## α-SnSe in Pnma, No. 62, selenium vacancy (V_{Se})
DD-RSH-CAM results
remark: further charges may be stable
transition level above valence band (+2/0): 0.57 eV
transition level below conduction band (+2/0): 0.40 eV

## Sr2Mg2As3 (strontium magnesium arsenide) in C2/m, No. 12
r2SCAN + SOC results
remark: The undoped crystal's own electrons and holes change the coefficient by 10 μV/K or more up to 10¹⁸ per cm³ at 600 K and up to 10¹⁹ at 900 K, and the second set's often at heavier doping and lower temperature too. Those values hang on the gap, and on giving electrons and holes the same relaxation time. r2SCAN usually makes a gap too narrow. HSE06 gives these bands a gap of 1.00 eV
undoped Seebeck coefficient (third, 300 K): 329 μV/K

## SrAu3Sn2 intermetallic in C2/m, No. 12
DFT (r2SCAN) results
elastic constant (C55): 11.9 GPa
elastic constant (C66): 14.9 GPa
elastic constant (C25): -9.4 GPa

## Ti4NiPd intermetallic in P4/mmm, No. 123
DFT (r2SCAN) results
lowest plasmon: 11.50 eV

## BaMg5Si3 (barium magnesium silicide) in Cmcm, No. 63
HSE06 + SOC results
undoped Seebeck coefficient with scattering by density of states (300 K): 19 μV/K
undoped Seebeck coefficient with scattering by density of states (600 K): -8 μV/K

## As2Te2Se in R-3m, No. 166, holes
r2SCAN + SOC results
remark: The undoped crystal's own electrons and holes change the coefficient by 10 μV/K or more up to 10¹⁸ per cm³ at 600 K and up to 10¹⁹ at 900 K, and the second set's often at heavier doping and lower temperature too. Those values, of which some even have their sign reversed, hang on the gap, and on giving electrons and holes the same relaxation time. r2SCAN usually makes a gap too narrow. HSE06 gives these bands a gap of 0.61 eV
highest power factor over relaxation time (900 K): 110 ×10¹⁰ W/(m K² s)

## FeCo5Pt12 intermetallic in Cmmm, No. 65
r2SCAN + SOC results
magnetic anisotropy constant: 0.19 MJ/m³
magnetic anisotropy energy: 0.049 meV per magnetic atom

## GaAs (gallium arsenide), silicon–zinc defect pair (Si_{As}–Zn_{Ga})
DFT (r2SCAN) results
lowest energy found relative to the nearest pair (charge -2, 4.7 Å apart): -0.34 eV

## CoIrPt6 intermetallic in I4/mmm, No. 139
DFT (r2SCAN) results
field gradient Vzz (Ir): -6.08 ×10²¹ V/m²
field gradient's asymmetry (Ir): 0.00

## TiV2Co intermetallic in Immm, No. 71
r2SCAN + SOC results
magnetic anisotropy constant: 0.0049 MJ/m³
magnetic anisotropy energy: 0.0016 meV per magnetic atom

## Fr4NaHg3F12 in Im-3m
DFT (r2SCAN) results
field gradient Vzz (Hg): -11.1 ×10²¹ V/m²
field gradient's asymmetry (Hg): 0.00
quadrupole coupling size (Hg): 104 MHz

## Ca6AuN3 (calcium gold nitride) in P21/m, No. 11
DFT (r2SCAN) results
field gradient Vzz (Au): 11.7 ×10²¹ V/m²
field gradient's asymmetry (Au): 0.49
quadrupole coupling size (Au): 155 MHz
highest NQR line (Au): 80.7 MHz

## Ba3PtGa2 intermetallic in C2/c, No. 15
DFT (r2SCAN) results
field gradient Vzz (Pt): -39.8 ×10²¹ V/m²
field gradient's asymmetry (Pt): 0.28

## CeYPt2 intermetallic in Amm2, No. 38
DFT (r2SCAN) results
field gradient's asymmetry (Y): 0.34

## O2FeF6 in P-1, No. 2
r2SCAN+rVV10 results
electron density of states mass: 35 m_e
effective density of conduction states at 300 K: 5.3e+21 per cm³
distance to the next conduction band of its spin: 0.64 eV
hole mass: 19 m_e
hole density of states mass: 18 m_e
effective density of valence states at 300 K: 1.9e+21 per cm³

## Rb3Cu2NiCl9 in P-3m1
hybrid DFT (HSE06) results
theoretical band gap: 1.06 eV

## AgGaTe2 (silver gallium telluride) in R3m, No. 160
r2SCAN+rVV10 results
rms displacement at 298 K (Ag, c): 0.193 Å
rms displacement at 298 K (Ag, perpendicular to c): 0.221 Å
rms displacement at 298 K (Ga, c): 0.136 Å
rms displacement at 298 K (Ga, perpendicular to c): 0.137 Å
rms displacement at 298 K (Te, c): 0.136 Å
rms displacement at 298 K (Te, perpendicular to c): 0.162 Å

## NiRhF6 (nickel rhodium fluoride) in R-3, No. 148
GW (G₀W₀@r2SCAN) results
theoretical least direct gap: 0.85 eV
quasiparticle weight at valence top: 0.47
quasiparticle weight at conduction bottom: 0.45

## Mo5CrSi2 (molybdenum chromium silicide) in P-4m2, No. 115
DFT (r2SCAN) results
Curie temperature: 135 K

## alpha-Sn in Fd-3m, No. 227, Sn 3d5/2 core level
hybrid DFT (HSE06) results
binding energy from the Fermi level: 482.45 eV

## Ga2ZnTe2Se2 in P1, No. 1
r2SCAN+rVV10 and r2SCAN results
hole polaron mass: 0.47 m_e

## SrIrP (strontium iridium phosphide) in P213, No. 198
DFT (r2SCAN) results
quadrupole coupling size (Ir): 634 MHz
highest NQR line (Ir): 317 MHz

## Co4Ga3Al intermetallic in P4/mmm, No. 123
r2SCAN + SOC results
magnetic anisotropy constant: -0.078 MJ/m³
magnetic anisotropy energy: -0.011 meV per magnetic atom

## PdS2O8 in C2/m, No. 12, at 300 K
r2SCAN+rVV10 results
lattice thermal conductivity (a): 2.0 W/(m K)
lattice thermal conductivity (b): 0.74 W/(m K)
lattice thermal conductivity (c): 17 W/(m K)

## Rb2AuAs (rubidium gold arsenide) in Cmcm, No. 63, 197Au Mössbauer parameters
r2SCAN+rVV10 results
quadrupole splitting (Au): -5.51 mm/s
field gradient Vzz (Au): -51.9 ×10²¹ V/m²
field gradient's asymmetry (Au): 0.05

## Bi3TeO9B in P63, No. 173
DFT (r2SCAN) results
rms displacement along one axis at 0 K (Bi): 0.032 Å
rms displacement along one axis at 0 K (B): 0.054 Å
rms displacement along one axis at 0 K (Te): 0.030 Å
rms displacement along one axis at 0 K (O): 0.060 Å

## BaMg(CO3)2 in R-3c, La on Ba's site, in the growth that favours it most
r2SCAN with HSE06 band edges results
remark: further charges may be stable
formation energy with Fermi level at valence band top (charge +1): -2.20 eV
formation energy with Fermi level at valence band top (charge 0): 2.60 eV
formation energy with Fermi level at valence band top (charge -1): 7.28 eV
formation energy with Fermi level at valence band top (charge -2): 13.10 eV
formation energy with Fermi level at valence band top (charge -3): 18.82 eV

## CrFe4Co10Ge5 (chromium iron cobalt germanide) in R-3m, No. 166
r2SCAN + SOC results
orbital moments (spins along c, Cr): -0.011 μB
orbital moments (spins along a, Cr): -0.007 μB

## Ag8Te3Se in P1, No. 1, holes
r2SCAN + SOC results
remark: The undoped crystal's own electrons and holes change the coefficient by 10 μV/K or more up to 10¹⁹ per cm³ at 600 K and up to 10²⁰ at 900 K, and the second set's often at heavier doping and lower temperature too. Those values, of which some even have their sign reversed, hang on the gap, and on giving electrons and holes the same relaxation time. r2SCAN usually makes a gap too narrow. HSE06 gives these bands a gap of 0.56 eV
Seebeck coefficient at 900 K (doping 1e+19 per cm³): -16 μV/K

## Ti2MnPt9 intermetallic in P4/mmm, No. 123
r2SCAN + SOC results
orbital moments (spins along a, Mn): 0.027 μB
orbital moments (spins along c, Mn): 0.030 μB

## Ti2MnFe3 intermetallic in P63/mmc, No. 194
DFT (r2SCAN) results
energy above hull: 18 meV/atom

## Li4WO5 (lithium tungsten oxide) in P-1, No. 2, tantalum substitutional on tungsten (Ta_{W}), in the growth that favours it most
r2SCAN with HSE06 band edges results
formation energy with Fermi level at valence band top (charge 0): 1.21 eV
formation energy with Fermi level at valence band top (charge -1): 2.71 eV